## ferroelectric orthorhombic HfO₂ (space group Pca21) with 1.56% of the anion sites occupied by N and 1.56% by H, Hf₃₂O₆₂NH periodic cell, no epitaxial constraint, relaxed lattice
DFT (LDA) results
remark: not checked against measurements
mean optical permittivity: 5.23

## cubic (zinc-blende) ZnS(110) with H₂S adsorbed two-thirds molecularly and one-third dissociatively as SH and H, at one molecule per surface Zn site, band of the less bonded S-H stretch of hydrogen-bonded SH2 bonded to Zn (one mode per cell) at the reacting site before the step S-H* + SiMe3(NMe2) → S-SiMe3* + HNMe2, in-plane cell area of 1.2 nm²
rev-vdW-DF2 results
mean length of the stretching bonds: 1.377 Å

## a-InZnO (In:Zn = 1:3), O atom (neighbours Zn at 1.85 Å (which has 3 O), Zn at 1.89 Å (4 O), Zn at 1.89 Å (4 O); 3.74 Å from the defect) at an O vacancy (charge 0; the missing O was bonded to 1 In and 3 Zn; nearest metals Zn at 1.8 Å, Zn at 1.9 Å, In at 2.2 Å, Zn at 2.8 Å and Zn at 3.4 Å)
r2SCAN ΔSCF results
remark: not checked against measurements; a learned potential made the glass
core-level O 1s binding-energy shift (relative to its element's mean in the defect-free film): 0.01 eV

## NbC (space group Fm-3m), Mg migration by the vacancy mechanism, on Nb's site, paired with a vacancy of Nb
RPBE on r2SCAN geometries results
remark: the same calculation in r2SCAN missed its lab check; the ideal crystal is unstable in this method
activation energy of diffusion at a fixed vacancy concentration: 4.92 eV

## Ge(110) with one F bonded to every outermost Ge atom, etch step H(g) → H (on the site's own Ge), with the surface's Ge-Ge parted (the first reaction of H• near the Ge-Ge back bond of (*Ge)(*GeF)GeF2; once the site has reacted with 1 F2), surface area of 1.36 nm² per cell
r2SCAN+rVV10 results
zero-point correction to the reaction energy (from the separated reactants to the product): 0.21 eV

## surface reaction NH₃* + I* ⟶ NH₂* + HI* on the W(110) slab
optB88-vdW//rev-vdW-DF2 results
remark: not checked against measurements
reaction energy (each species adsorbed separately): 1.53 eV

## a-InZnO (In:Zn = 5:1), O atom (neighbours In at 2.14 Å (which has 6 O), In at 2.21 Å (5 O), In at 2.27 Å (5 O), In at 2.36 Å (5 O); 1.92 Å from the defect) at an O vacancy (charge +2; the missing O was bonded to 2 In and 1 Zn; nearest metals In at 1.9 Å, Zn at 2.0 Å, In at 2.2 Å, In at 3.0 Å and In at 3.2 Å), 1 eV line broadening, absolute energy scale set by the measured peak of ZnO
r2SCAN with a full core hole results
remark: such values missed their lab check; a learned potential made the glass; the structure isn't a minimum in HSE06
onset of the O K-edge absorption (where the cross-section reaches 0.25 Mb): 531.47 eV
centroid of the O K-edge absorption (over 528 to 548 eV): 537.85 eV
peak energy of the O K-edge absorption (1st of 2 peaks): 533.1 eV
peak energy of the O K-edge absorption (2nd of 2 peaks): 539.0 eV

## zircon (ZrSiO₄), silicon-site vanadium
DFT-HSE06 results
remark: this method missed its lab check on levels
zero phonon line (electron capture at charge +1): 3.27 eV
relaxation energy (electron capture at charge +1): 1.10 eV
mean phonon energy (electron capture at charge +1): 98 meV
lower bound on the Huang Rhys factor (electron capture at charge +1): 11.3
classical barrier to nonradiative capture (electron capture at charge +1): 1.07 eV
emission peak if radiative (electron capture at charge +1): 2.17 eV

## HfO2 (space group Pca21), F on O's site next to interstitial H, charge -1, spin 1/2, on the O site with 3 Hf at a mean 2.10 Å, about C1 symmetry, nucleus: F with 1 H at 2.09 Å and 4 Hf at 2.09 to 2.67 Å, part of the defect, 2.54 Å from the atom with the most spin
r2SCAN on HSE06 geometries results
remark: this charge is never the stable one; the electron may be partly the host's own; in a test radical the isotropic part was over 25% off the all-electron value
isotropic ¹⁹F hyperfine coupling a: 73.5 MHz
axial ¹⁹F hyperfine coupling b (A∥ = a + 2b): 23.4 MHz

## initially unpassivated niobium (110) surface with oxygen adsorbed to an areal density of 26.1 atoms/nm², surface area of 0.92 nm² per cell
r2SCAN+rVV10 results
remark: a rebuilt layer, which a real surface needn't reach
mean Bader charge (added O bonded to 4 Nb): -1.27 e
mean O-Nb bond length (added O bonded to 4 Nb): 2.151 Å

## product complex of the gas-phase ligand exchange Mo(CH2CHCH2)Cp(CO)2 + SiH2I2 → MoCpI(CO)2 + SiH2ICH2CHCH2, singlet state
ωB97X-D3(BJ) results
Si-C distance (bond that the reaction forms): 1.87 Å
Si-C Mayer bond order (bond that the reaction forms): 1.05

## the reaction Rh(CH2CHCH2)(CO)2* → Rh(CH2CHCH)(CO)2* + H* on Al/Rh-terminated RhAl(110) precovered with 15.8 Al per nm², 1.01 nm² cell
rev-vdW-DF2 results
remark: this method missed its lab check on clean surfaces' barriers; the surface itself rearranges; it binds differently on the clean surface
energy of the transition state less that on the clean surface, both relative to the gas: 1.68 eV

## GaSb (F-43m) with Tl on 3.12% of the Ga sites (5.5×10²⁰ cm⁻³), periodic array of neutral dopants, at the undoped r2SCAN+rVV10 lattice, no spin-orbit coupling
DFT-r2SCAN results
remark: the same calculation in HSE06 missed its lab check
calculated change in the band gap on doping (between the host-like band edges): -0.025 eV

## Al2O3 on Ge(001), Al atom (bonded to 5 O at 1.76 to 2.08 Å; 3.6 Å from the defect's centre; 4.5 Å into the amorphous Al2O3 from the interface) at an O vacancy (charge +2; 3.5 Å into the amorphous Al2O3 from the interface) in a stack
DFT-HSE06 results
remark: one small model of the interface; includes a wider rearrangement of the stack
intrinsic-atomic-orbital (IAO) charge of Al (ground state): 1.34 e

## the aqueous cleavage of the Si-N bond of Si(NH2)3-NH2 (a cluster model of silicon nitride) by HF, 1 further explicit water, etchant at 1 mol/L, an alternative to the lowest path found, associative path
DLPNO-CCSD(T)/CBS//B3LYP-D4 plus ωB97M-V/SMD solvation results
remark: this method missed its lab check; ωB97M-V's Si-N barriers are far below those from measured etch rates
Gibbs energy barrier at 25 °C (largest rise from the reactants or any minimum reached first): 23.2 kJ/mol

## gaseous AlH(OtBu), name: (tert-butoxo)hydridoaluminium
G0W0@ωB97X-D3(BJ)//ωB97X-D3(BJ) results
remark: not checked against measurements
binding energy of occupied level 1 (counted from the highest, with levels of like energy grouped): 7.8 eV
binding energy of occupied level 2 (counted from the highest, with levels of like energy grouped): 10.5 eV
binding energy of occupied level 3 (counted from the highest, with levels of like energy grouped): 11.0 eV
binding energy of occupied level 4 (counted from the highest, with levels of like energy grouped): 11.8 eV
binding energy of occupied level 5 (counted from the highest, with levels of like energy grouped): 12.5 eV
binding energy of occupied level 6 (counted from the highest, with levels of like energy grouped): 12.7 eV

## amorphous GeSe2, reaction Ge-Se + NH3 → Ge-NH2 + H-Se of one molecule with one Ge-Se bond, at one 2.35 Å bond picked as typical, with the attacked Ge bonded to 4 Se, and the leaving Se to 2 Ge at an angle of 107° to the bond
r2SCAN+rVV10 results
remark: barely checked against measurements; a learned potential made the glass; probably about 0.2 eV too low, to judge by coupled cluster on molecules; the highest of 2 saddles
transition-state energy (relative to the free gas and the empty glass): 1.17 eV
activation barrier (from the molecule's lowest state beside the bond): 1.31 eV

## Co_n (n = 6) on bare rutile-phase TiO₂(110), best structure from the search, no reaction with the substrate
HSE06+D3(BJ)//r2SCAN+rVV10 results
remark: the same calculation in r2SCAN+rVV10 missed its lab check; includes a change of depth between the clusters; another search's cluster is lower in this method; the program warned about an electronic state; depends on the slab's thickness
energy to split into adsorbed clusters of 4 and 2 atoms: 1.37 eV

## nitrided SiO₂/4H-SiC (polar faces), Si atom (bonded to 1 F at 1.60 Å and 3 C at 1.88 Å; bonded to the added F; 0.8 Å into the 4H-SiC from the interface at the Si face (0001) of 4H-SiC) at a Si dangling bond (backed by three C) with added F (charge 0; at the interface at the Si face (0001) of 4H-SiC) in a stack
PBEsol ΔSCF on HSE06 geometries results
remark: atoms' shifts narrowly missed their lab check; one small model of the interface; the frozen core made Si's shifts 12% too large in test molecules
core-level Si 2p binding-energy shift (relative to the same atom without the defect): 0.82 eV
initial-state part of the Si 2p shift (relative to the same atom without the defect): 0.66 eV
final-state (screening) part of the Si 2p shift (relative to the same atom without the defect): 0.16 eV

## third transition state in the aqueous cleavage of the Si-N bond of Si(NHSiH3)F2-NHSiH3 (a cluster model of silicon nitride) by HF2⁻ with NH4⁺, 3 further explicit waters, etchant at 1 mol/L, its parts already together, associative path; at this point: Si-F forms
B3LYP-D4/C-PCM results
Si-N distance (bond to the leaving group): 1.727 Å
magnitude of the imaginary frequency: 102 cm-1
Si-F distance (forming bond): 2.620 Å
angle between the forming bond and the bond to the leaving group: 86 degrees

## N solute at the CSL-matched Cu(111)‖Mo(110) interface, solute coverage 1 atom per 1.11 nm², 10:8 coincidence cell, 5.3° rotation, Mo strained 0.3% and -1.7%
DFT-r2SCAN results
remark: not checked against measurements; an idealized interface, with no sites tried inside the Mo
segregation energy from an interstitial site in bulk Cu (negative if bound) (most stable site): -2.25 eV

## MoO2Br adsorbed on Si-terminated Mo3Si(110) precovered with 17.7 Si per nm², 1.35 nm² cell
rev-vdW-DF2 results
remark: the surface itself rearranges; the search may have missed a lower arrangement of the layer
net Bader charge on the adsorbate: -2.41 e
work function change on adsorption: 0.30 eV
highest harmonic wavenumber of the adsorbate: 667 cm-1

## a-In–Ga–Zn–O with cation ratio In:Ga:Zn = 4:1:1, O atom (neighbours In at 2.11 Å (which has 5 O), In at 2.11 Å (4 O), In at 2.13 Å (6 O), Zn at 2.23 Å (3 O); 2.64 Å from the defect) at an O vacancy with one H 2.9 Å away (charge 0; as H on metal; the missing O was bonded to 3 In and 1 Zn; the metals nearest to the vacant site are In at 2.1 Å, In at 2.2 Å, Zn at 2.3 Å, In at 2.3 Å and In at 3.6 Å)
HSE06 on r2SCAN geometries results
remark: not checked against measurements; a learned potential made the glass; it may ionize in a larger cell; this form is never the stable one in HSE06
isotropic ¹⁷O hyperfine coupling: -96.0 MHz
principal ¹⁷O hyperfine value (smallest in size): -87.0 MHz
principal ¹⁷O hyperfine value (middle in size): -88.0 MHz
principal ¹⁷O hyperfine value (largest in size): -112 MHz

## added P atom in a-Ru₇₂B₂₈, geometry-optimized from the largest cavities, site average
DFT-r2SCAN results
remark: this method missed its lab check; a learned potential made the glass; some hops end in hardly any well; single hops understate the barrier to diffusion
barrier of the easiest single hop: 1.47 eV

## gaseous Cr(CO)5(PF3), name: pentacarbonyl(trifluorophosphine)chromium
ωB97X-D3(BJ) results
Cr-C distance (center to ligand): 1.902 Å
Cr-P distance: 2.191 Å
smallest C-Cr-C angle: 90 degrees
largest C-Cr-C angle: 180 degrees
smallest C-Cr-P angle: 89 degrees
largest C-Cr-P angle: 179 degrees

## O-transfer step from adsorbed CHC(O)CCHCO to the Ir(100) surface, CHC(O)CCHCO* → CHC(O)CCHC* + O*
optB88-vdW//rev-vdW-DF2 results
remark: not checked against measurements
reaction energy (each species adsorbed separately): 0.07 eV

## Si(100)-(2×1), with one NH2 and one H on each dimer, and every NH2 on the same side of the row, band of the symmetric N-H stretch of NH2 bonded to Hf and Si (one mode per cell) at the reacting site after the step N-H* + Hf(NEtMe)4 → N-Hf(NEtMe)3* + HNEtMe, 1.2 nm² cell
r2SCAN+rVV10 results
remark: not checked against measurements; the product may have lower forms
infrared intensity (per cell, field normal to the surface): 0.6 km/mol

## O vacancy with added Cl near the interface of amorphous HfO₂ on monolayer MoS₂, 1.1 angstroms inside the HfO₂ (amorphous) from interface 1
HSE06+D3(BJ) results
remark: one site in one model; shallow levels aren't counted
stable charge across the gap of monolayer MoS2: 1 e

## hydroxylated β-Ga₂O₃(010) with 5.8 terminal and 5.8 bridging OH/nm², reaction O-ZnMe* + H2O → O-Zn(OH)* + CH4 (co-reactant's ligand exchange; following O-H* + ZnMe2 → O-ZnMe* + CH4; the grafted Zn is bonded to one O and two OH of the surface), A = 1.37 nm² per surface cell
transition-state theory on r2SCAN+rVV10 results
remark: this method missed its lab check on barriers
log10 of the rate constant of crossing the barrier in s⁻¹ (from the adsorbed state, 300 °C): 4.0
log10 of the rate constant of crossing the barrier in s⁻¹ (from the adsorbed state, 400 °C): 5.3

## eighth transition state in the aqueous oxidation of the Ge-Si bond of Ge(OH)3-SiH3 (a cluster model of SiGe) by peracetic acid with HF, 3 further explicit waters, etchant at 1 mol/L, its parts already together, multistep oxidation; at this point: H transfer
B3LYP-D4/C-PCM results
remark: the vibrations don't confirm a saddle
Ge-Si distance (bond to the leaving group): 4.475 Å

## cubic In1 P1 (space group F-43m), In vacancy at the P-core 30° Shockley partial, Burgers vector 1/6⟨112⟩, line along ⟨110⟩, glide plane (111), core structure: glide set, with its core atoms paired along the line, one defect per 16.7 Å of line
HSE06 on r2SCAN geometries results
remark: not checked against measurements; includes the potential of a charged line, which depends on the cell; a neighbour fills the vacancy at the core or in the bulk
transition level above the bulk valence band (+1/-1, at the core): 0.78 eV

## decomposition of *Rh(CH₂CHCH₂)(CO)₂ to *Rh(CH₂CHCH₂)(CO) and *CO on CH₂CHCH₂-modified Rh(111) (CH₂CHCH₂ coverage 2.0 nm⁻²), in-plane cell area 1.01 nm²
harmonic transition-state theory on rev-vdW-DF2 results
remark: this method missed its lab check on clean surfaces' barriers; no saddle, as the path falls straight to the products; may be too fast, as any rise to the separated fragments isn't counted
log10 of the forward rate constant in s⁻¹ (200 °C): 13.0
log10 of the forward rate constant in s⁻¹ (300 °C): 13.1
log10 of the forward rate constant in s⁻¹ (400 °C): 13.1
log10 of the reaction probability per collision from the gas (300 °C, if the layer doesn't block it): 0.0